Calculated properties

Formula; Space group; Case; Method; Remark; Result
BuSH adsorbed on Si(100)-(2×1), with one OH and one H on each dimer, and every OH on the same side of the row; -; coverage 0.85 per nm², intact; HSE06-D3//r2SCAN+rVV10; not checked against measurements; adsorption energy (negative if bound) -0.71 eV
β-Si3N4(0001) with 6.0 NH2 and 6.0 NH per nm²; -; "etch step (*N)2(*NH)HfF + HF(g) → (*N)2HfF2···*NH2 (HF adding across the Hf-N back bond (to *NH); Hf in place of the reacting Si atom; the site also has a dative bond to *NH), 1.50 nm² cell"; r2SCAN+rVV10; -; "length of the new Hf-F bond in the product 2.00 Å; length of the new N-H bond in the product 1.03 Å"
substrate-free (-201) film of beta-Ga2O3 (C2/m) made up of 6 cationic layers; -; indexed on a 12.2 × 3.0 × 5.8 Å cell, at +2% biaxial strain, bare; r2SCAN+rVV10; not checked against measurements; "mean bond length in cation layer 1 (counted from the surface, mean of both faces) 1.932 Å; mean bond length in cation layer 2 (counted from the surface, mean of both faces) 1.938 Å; mean bond length in cation layer 3 (counted from the surface, mean of both faces) 1.944 Å"
reaction 3 Ni(CH2CHCH2)Cp(g) + 1/2 [AlCl3]2(g) + 9/10 H2(g) → Ni3Al(s) + 24/5 CpH(g) + 3 HCl(g); -; -; RPBE//rev-vdW-DF2; this method missed its lab check, putting depositions too far uphill; "electronic reaction energy 0.98 eV; reaction free energy with each gas at 1 bar (200 °C) -1.47 eV; reaction free energy with each gas at 1 bar (300 °C) -1.94 eV; reaction free energy with each gas at 1 bar (400 °C) -2.40 eV"
Mg and Si co-doped wurtzite AlN (25% and 25% of cation sites, respectively); -; stress-free, one quasi-random Al24Mg12Si12N48 cell; r2SCAN+rVV10; -; "density 3.203 g/cm³; effective polar phonon frequency (perpendicular to c) 641 cm-1; effective polar phonon frequency (along c) 599 cm-1"
gas-phase ion-pair formation e⁻ + MeCN → CN⁻ + CH3⁺ + e⁻; -; parent molecule: acetonitrile; ωB97M-V//ωB97X-D3(BJ); not checked against measurements; thermochemical threshold energy at 0 K 11.09 eV
Pbcn Hf0.5Zr0.5O2 (101) slab in vacuum (5 cation layers); -; indexed on a 4.9 × 5.7 × 5.2 Å cell, Hf and Zr in alternate planes, bare; HSE06 on r2SCAN+rVV10 geometries; "not checked against measurements; it may have no barrier to the lower form; only metastable; the k-mesh can miss a band edge"; "ionisation energy (face with the higher vacuum level) 7.38 eV; ionisation energy (face with the lower vacuum level) 6.99 eV; electron affinity (face with the higher vacuum level) 2.12 eV; electron affinity (face with the lower vacuum level) 1.73 eV; computed band gap (counting any surface states) 5.27 eV"
aqueous cleavage of the Ga-O bond of Ga(OH)2(H2O)-OSi(OH)3 (a cluster model of a silicate of Ga) by water; -; 3 further explicit waters, in pure water, hydrolysis; ωB97M-V/C-PCM//B3LYP-D4; "this method missed its lab check; no saddle was found, so a constrained structure stands in for it; includes the metal's uptake of water; the metal may hold too few waters; forms with a further bridge, which can be much lower, were left out"; Gibbs energy of the transition state relative to the separated reactants (Ga-O breaks, 25 °C) 16.6 kJ/mol
Ca-Ta co-doped h-BN-like GaN (8.33% Ca, 4.17% Ta of cation sites), constrained to be planar; -; stress-free, one quasi-random Ga42Ca4Ta2N48 cell; r2SCAN+rVV10; not checked against measurements; energy relative to the wurtzite phase 374.5 meV per formula unit
isolated neutral Ne–Hf atom pair; -; lowest electronic state found, head-on collision, by centre-of-mass energy; scalar-relativistic PBE0; "not checked against measurements; lacks spin-orbit coupling, which matters here"; "distance of closest approach (at 1 eV) 2.090 Å; distance of closest approach (at 3 eV) 1.764 Å; distance of closest approach (at 10 eV) 1.466 Å; distance of closest approach (at 30 eV) 1.213 Å; distance of closest approach (at 100 eV) 0.937 Å; distance of closest approach (at 300 eV) 0.713 Å"
Si-O scission by H3PO4(aq) in Si(OH)3-OTi(OH)3 (Ti silicate cluster); -; 3 further explicit waters, etchant at 1 mol/L, associative path; LC-ωPBE-D3(BJ)/SMD//B3LYP-D4; "this method missed its lab check; the change with temperature is unreliable; a lower path may exist; the metal has fewer neighbors than in many solids, so may react far more easily than its film; the metal may hold too few waters; forms with a further bridge, which can be much lower, were left out"; "log10 of the Eyring rate per bond in s⁻¹ (80 °C, 1 mol/L of etchant) 0.2; log10 of the Eyring rate per bond in s⁻¹ (160 °C, 1 mol/L of etchant) 0.3"
amorphous InGaZnO4 (cooled at 270 K/ps); -; "O atom (bonded to 1 In and 2 Ga; 3.21 Å from the defect) at an O vacancy holding two H (charge 0; as two H on metals; the missing O was bonded to 2 In, 1 Ga and 1 Zn; nearest metals Ga at 1.8 Å, In at 2.2 Å, In at 2.3 Å, Zn at 2.3 Å and In at 3.6 Å)"; LAK on r2SCAN geometries; "such values missed their lab check; a learned potential made the glass"; quadrupole coupling C_Q of ¹⁷O 4.32 MHz
Cl_i defect in an MIM stack, Mo(110)/a-Al2O3/Mo(110); -; 2.6 Å from the electrode's outer plane at interface 1, 8.9×10¹³ per cm²; HSE; "one site in one model; only its sign was checked against measurements"; shift of the electron barrier (positive if the effective work function rises) 0.21 eV
OH⁻ formation from SiH(OH)2 by gas-phase DEA with loss of neutral SiH(OH); -; -; r2SCAN-D4//ωB97X-D3(BJ); not checked against measurements; thermochemical threshold energy at 0 K 2.54 eV
planar-constrained hexagonal h-GaN with 16.7% of the cations replaced by Lu; -; clamped to the wurtzite phase's (0001) plane at -1% biaxial strain, one quasi-random Ga40Lu8N48 cell; HSE06 on r2SCAN+rVV10 geometries; not checked against measurements; energy relative to the wurtzite film 509.0 meV per formula unit
rutile SnO2; -; fluorine substitutional on oxygen, charge +1, no free-carrier scattering, 1e20 defects/cm³, averaged over directions; r2SCAN + T-matrix and Boltzmann transport; "this method missed its lab check on dopants that give free carriers; the defect's scattering is probably a little low"; "reduction of the lattice thermal conductivity at 300 K 8.7 %; added thermal resistivity at 300 K 2.0 m K/kW"
a Si dangling bond (backed by three N) near the interface of SiO2 on Si3N4 (model 2); -; 2.4 Å into the amorphous Si3N4 from interface 2; TASK; "one site in one model; shallow levels aren't counted"; "stable charge with the Fermi level at the VBM of amorphous Si3N4 1 e; stable charge with the Fermi level at the CBM of amorphous Si3N4 -1 e"
a-Al2O3 with 7.2 F/nm²; -; ligand transfer F* + SiHCl(CH3)2 → Cl* + SiHF(CH3)2, which hands Cl to a top Al atom (originally bonded to 2 O and 2 F), 1.11 nm² cell; r2SCAN+rVV10; "one patch of a glass that a learned potential made; the surface is metastable, as it has a lower form"; "Cl-Al distance at the transition state (a bond that the reaction forms) 2.23 Å; Si-F distance at the transition state (a bond that the reaction forms) 1.91 Å; Si-Cl distance at the transition state (a bond that the reaction breaks) 2.47 Å; F-Al distance at the transition state (a bond that the reaction breaks) 1.82 Å; lower bound on the transition state's imaginary frequency 140 cm-1"
ZrO2 in the monoclinic P21/c phase with cation-site fractions of 6.25% Gd and 3.12% Ti and a compensating O-site vacancy fraction of 1.56%; -; stress-free, one quasi-random Zr29Gd2TiO63 cell; GGA-PBEsol; "not checked against measurements; 4f levels left out"; computed band gap (counting any defect levels) 2.77 eV
the reaction CH3O* → CH3* + O* on Ir(111); -; -; rev-vdW-DF2; not checked against measurements; reaction energy (each species adsorbed separately) -0.45 eV
•Si≡C3 defect near the Al2O3/4H-SiC(0001) interface; -; 0.8 Å into the 4H-SiC from interface 1, the Si face, (0001), of 4H-SiC against Al2O3, total charge +1, reaction: Si-H + H on an anion → bare Si + H2; r²SCAN; "one path at one site in one model; only H's modes are counted, with one too many at the saddle; the same calculation in HSE06 missed its lab check"; "zero-point correction to the forward barrier (with hydrogen) -0.143 eV; zero-point correction to the forward barrier (with deuterium) -0.101 eV; zero-point correction to the reverse barrier (with hydrogen) 0.021 eV; zero-point correction to the reverse barrier (with deuterium) 0.015 eV; zero-point correction to the reaction energy (with hydrogen) -0.164 eV; zero-point correction to the reaction energy (with deuterium) -0.116 eV"
wurtzite-type Al0.75Sc0.25N with indium substituted on 2.08% of the cation sites; -; stress-free, one quasi-random Al35Sc12InN48 cell, single domain; GGA-PBEsol; the same calculation in r2SCAN+rVV10 missed its lab check; "piezoelectric constant d33 16.9 pm/V; piezoelectric constant d31 -6.4 pm/V; piezoelectric constant d15 -3.1 pm/V; piezoelectric constant d33,f of a clamped film (along c) 9.89 pm/V"
Si dangling bond with mixed back-bonding (two C, one N) near nitrided-SiO2-covered 4H-SiC(11-20); -; 0.6 Å into the 4H-SiC from interface 1, total charge 0, reaction: Si• + NH3 → Si-NH2 + H; r²SCAN; "one path at one site in one model; the bonds that change differ from those named; not checked against measurements"; "forward barrier 1.24 eV; reverse barrier 0.24 eV; reaction energy (final less initial state) 0.99 eV"
gaseous VCp⁻; -; sextet, anion of: (cyclopentadienyl)vanadium; ωB97X-D3(BJ); a ground state's spin is unsure; "shortest V-C distance (center to ligand) 2.356 Å; longest V-C distance (center to ligand) 2.371 Å"
SiClOC(CH3)(CHC(CH3)(O)) adsorbed on Ni/Si-terminated NiSi(111); -; -; RPBE//rev-vdW-DF2; the same calculation in rev-vdW-DF2 missed its lab check; formation energy (against CH4(g), H2O(g), SiH4(g), HCl(g) and H2(g)) 4.65 eV
a-InGaO (In:Ga = 1:1); -; "O atom (bonded to 2 In and 1 Ga; 2.73 Å from the defect) at an O vacancy holding one H (charge -1; as H on metal; the missing O was bonded to 4 In; nearest metals In at 2.1 Å, In at 2.3 Å, In at 2.3 Å, In at 2.6 Å and Ga at 3.1 Å)"; r²SCAN; "not checked against measurements; a learned potential made the glass; it may ionize in a larger cell; metals trap two of the electrons, and in HSE06 such forms are almost never as stable as charge +1; without the cell's charged background, about 0.2 eV higher per unit of positive charge; with the core hole its sign may differ"; "initial-state O 1s binding-energy shift (relative to its element's mean in the defect-free film) -0.36 eV; initial-state O 1s binding-energy shift (relative to the same atom without the defect) 0.05 eV"
TiI4 adsorbed on the hydroxylated anatase TiO2 (001) surface (4.7 terminal OH nm⁻²); -; coverage 0.78 per nm², intact; rev-vdW-DF2//r2SCAN+rVV10; "not checked against measurements; the real surface's reconstruction is left out"; adsorption energy (negative if bound) -0.51 eV
Ru; P63/mmc; jump of one solute Rh atom into a neighboring Ru vacancy, 2.7 Å jump with fractional vector 1, 1, 0; RPBE; not checked against measurements; energy barrier 2.04 eV
amorphous In-Ga-Zn oxide (In:Ga:Zn = 1:4:1); -; Ga atom (bonded to 4 O at 1.79 to 1.86 Å), defect-free, quenched sample 2; r2SCAN with semicore states; "such values missed their lab check; a learned potential made the glass; the sign means little, as η is near 1"; quadrupole coupling C_Q of ⁷¹Ga -19.0 MHz
tetragonal (P42/nmc) Hf0.5Zr0.5O2 with Ca on 3.12% of the cation sites and compensating vacancies on 1.56% of the O sites; -; clamped to the polar phase's (111) plane at -1% biaxial strain, in its own lowest orientation, one quasi-random Zr16Hf15CaO63 cell; r2SCAN+rVV10; "this method missed its lab check; the tetragonal cell is distorted, and is tetragonal only on average"; "mean static permittivity (at fixed strain) 30.8; static permittivity normal to the film (at fixed strain, with its fourfold axis at about 55° to the film's normal) 29.4; lowest principal static permittivity (at fixed strain) 21.5; middle principal static permittivity (at fixed strain) 32.1; highest principal static permittivity (at fixed strain) 38.8"
interstitial oxygen in an m-ZrO2(010) stack contacted on both sides by TiN(001) electrodes, with an O excess of 5.5 nm⁻²; -; 4.3 Å from the electrode's outer plane at interface 1, in the monoclinic ZrO2, 9.2×10¹³ per cm²; HSE; "one site in one model; the defect moves or rebonds away from this site; includes a wider rearrangement of the stack; only one void was searched; not checked against measurements"; formation energy at the electrode's Fermi level (against O2 molecules) -1.63 eV
bare TiN(100) slab; -; "reaction [C4H9S]* + HfCl4 → Cl* + [C4H9S]HfCl3 at a full inhibitor layer of butanethiol (bound by BuSH → C4H9S* + ½ H2; 5.6 per nm²), less one molecule per cell,, 1.78 nm² cell, gas at 10 Pa"; transition-state theory on rev-vdW-DF2//r2SCAN+rVV10; "not checked against measurements; from a constrained structure, not a true saddle; the constraint may raise the top; the products lie above the transition state; the reference layer relaxed to a lower form; with estimated vibrations"; "Arrhenius activation energy of the reaction from the adsorbed state (250 °C) 1.07 eV; log10 of the rate constant of the reaction from the adsorbed state in s⁻¹ (250 °C) 1.3; log10 of the reaction probability per collision (250 °C) -13.5"